Na5PS in P4/mmm, #123
functional: PET-OMat-S (machine-learned potential)
lowest zone-center optical phonon frequency (negative if imaginary): 99.44 cm⁻¹

Pb4Se5S3 in Cm
functional: DFT (LDA)
average DOS within approximately ±0.4 eV of the Fermi level: 0.650 states/eV per atom
Voigt–Reuss–Hill shear modulus: 13.62 GPa
modulus of elasticity (Hill average): 35.50 GPa
ω_max(Γ) of the simulation cell: 243.7 cm⁻¹
Poisson's ratio νH in the Hill approximation: 0.303
aggregate compressional wave velocity VP: 2.603 km s⁻¹

CsLiZnO2 in I-4m2
functional: DD-r2SCANH+SOC
calculated energy gap: 5.53 eV

Y6BiO12 in R-3, -2.4% uniaxial strain along [0001], other dimensions held
functional: MACE-MPA-0 (machine-learned potential)
remark: without LO-TO splitting
highest phonon wavenumber at q = 0 (without LO–TO splitting): 627 cm⁻¹

Ga2CuPd in P4/mmm, #123
functional: SCAN+rVV10
calculated energy gap: 0.00 eV

PtNaRbF6 in P312, #149
functional: DFT-PBEsol
E_form: -2.12 eV/atom

L12 NbRu3 in Pm-3m, +2% uniaxial strain along [001]
functional: SCAN
atomic volume: 14.5 Å^3/atom

SnCdK2S4 in I-42m, #121, under an applied pressure of 3 GPa
functional: DFT-r2SCAN
lattice parameter along the a axis: 7.523 Å
unit-cell edge length c: 6.634 Å
D_calc: 3.870 g/cm³
average nearest-neighbour interatomic distance: 2.619 Å
minimum first-shell distance around Sn: 2.406 Å
longest center-to-vertex distance in the Sn coordination polyhedron: 2.406 Å
observed: SnCdK2S4 (monoclinic) at ambient pressure: density 3.209 g/cm³ (calculated from lattice parameters, X-ray)

zinc silicate (Zn2SiO4) in I-42m, #121
functional: DFT (LDA)
E_form: -2.39 eV/atom
observed: Zn2SiO4 (R-3): formation enthalpy -391.3 kcal/mol (298 K)

AlTi2 in P63/mmc, #194
functional: DFT-PBEsol
ρ0λ along c: 9.611 10⁻¹⁶ Ω m²

Ni2Ge2STe3 in R3m
functional: DFT-PBEsol
E_form: -0.14 eV/atom

Zr3ScO in Pm-3m, #221
functional: DFT-PBEsol
atomic volume: 18.2 Å^3/atom

AlInSc2N4 in C2/m, #12, ε = -2.4% along [100], all other strain components zero
functional: DFT-HSE06
calculated energy gap: 2.71 eV

Sn4S6SeTe in R3m
functional: DFT-HSE06
calculated smallest valence-to-conduction band gap at the same k-point: 1.013 eV

Au9VNb2 in P-3m1, #164
functional: DFT-PBEsol
remark: doubtful: two programs disagree under PBEsol
average DOS within approximately ±0.4 eV of the Fermi level: 1.193 states/eV per atom

SrBa2B2O6 in C2/m, #12
functional: DFT-r2SCAN
calculated smallest valence-to-conduction band gap at the same k-point: 4.236 eV